First-principles data

formula	case	functional	remark	segregation energy relative to a substitutional site in bulk Mo (negative = favorable segregation) [eV]
Sc at the Σ13 (510)[001] symmetric tilt grain boundary in bcc Mo	substituting for Mo 3.5 Å from the boundary plane, one solute atom per 0.76 nm²	DFT (r2SCAN)	this method missed its lab check	-0.04